| Crystal | Symmetry | Case | Theory | Remark | Result |
|---|---|---|---|---|---|
| AlB3P4 | Imm2 | - | PBE | doubtful: it includes the strain energy of another functional's geometry | formation energy 0.22 eV per atom |
| orthorhombic Fe4Co3Ni | No. 65 | - | PBE | - | density of states within about 0.2 eV of the Fermi level 1.024 states/eV per atom; spin polarisation near the Fermi level -70.66 %; largest spin moment on one atom 2.760 μB |
| orthorhombic ordered PbS0.25Se0.5Te0.25 | No. 25 | ε_biax = -3% in the (001) plane | rev-vdW-DF2 | - | energy relative to the unstrained cell 20.60 meV/atom; mean in-plane stress, positive in tension -3.650 GPa |
| orthorhombic TaTi3Si4 | No. 47 | under uniaxial strain of -3% in the [100] direction | PBEsol | - | longest distance from Si to its first shell of neighbours 2.919 Å; mean transverse strain 1.020 % |
| rhombohedral ordered Sn0.2Si0.8 | No. 166 | ε_biax = +2.4% in the (10-10) plane | PBE | - | volume 24.0 Å³ per atom |
| orthorhombic SnGaGe2 | No. 25 | - | LDA | - | volume 20.1 Å³ per atom |
| tetragonal Ba2TiNbO6 | No. 123 | P = 7.5 GPa | PBEsol | - | change in volume -3.728 % |
| tetragonal Cr3SiP | No. 113 | - | PBEsol | - | magnetic moment 0.16 μB per atom |
| SiGe3O8 | Immm | -1.5% biaxial strain in the (001) plane | PBEsol | - | volume 8.8 Å³ per atom |
| cubic BaBrI | No. 216 | P = 4 GPa | PBE+D3(BJ) | - | volume 37.2 Å³ per atom |
| rhombohedral AgAlPt3O8 | No. 160 | +2% (0001) biaxial strain, out-of-plane dimension fixed | PBE | doubtful | hole mass (harmonic mean over directions) 5.046 m_e |
| CSi7 | P-43m | - | GFN1-xTB (tight binding) | - | bulk modulus 106 GPa |
| hexagonal LiNbO2 (lithium niobite) | No. 194 | P = 4.5 GPa | mBJ | - | hole mass (harmonic mean over directions) 0.765 m_e |
| orthorhombic FePtAuNi | No. 47 | P = 4 GPa | EAM (force field) | - | volume 13.1 Å³ per atom |
| CsMnBi | P4/nmm | on the lattice of RbMnBi | HSE06 | - | calculated band gap 1.23 eV |
| TaVCSi | R3m | +2.25% biaxial strain in the (0001) plane | PBE | - | density of states within about 0.2 eV of the Fermi level 0.844 states/eV per atom; mean Fermi velocity 3.590 10⁵ m/s; energy relative to the unstrained cell 8.490 meV/atom; mean in-plane stress, positive in tension 4.854 GPa |
| hexagonal TaAsBr | No. 187 | in the TaAsI lattice | r2SCAN | - | calculated band gap 0.00 eV |
| tetragonal TiNbC2 | No. 123 | - | LDA | - | formation energy -0.81 eV per atom |
| Cs2O | R-3m | -1% biaxial strain in the (0001) plane | PET-OMat-S (machine-learned potential) | - | energy relative to the unstrained cell 0.587 meV/atom; mean in-plane stress, positive in tension -0.237 GPa |
| cubic ordered AlSb0.25As0.75 | No. 215 | ε_biax = +0.75% in the (001) plane | PBEsol | - | calculated smallest direct gap 0.583 eV |
| rhombohedral ordered Sn0.25Si0.75 | No. 160 | - | PET-MAD-S 1.6 (machine-learned potential) | without LO-TO splitting | highest zone-center phonon 471 cm⁻¹ |
| tetragonal YScInN3 | No. 107 | ε_biax = -2% in the (100) plane | r2SCAN | - | lowest optical phonon at the zone centre (negative if imaginary) 115.8 cm⁻¹ |
| hexagonal MgFBr | No. 194 | under uniaxial strain of +2.4% in the [1-100] direction | optB88-vdW | - | hole mass (harmonic mean over directions) 1.706 m_e; energy relative to the unstrained cell -2.147 meV/atom; uniaxial stress, positive in tension -0.011 GPa |
| NiSnSb2 | R3m | - | WC | - | density of states within about 0.2 eV of the Fermi level 0.615 states/eV per atom; mean Fermi velocity 5.791 10⁵ m/s |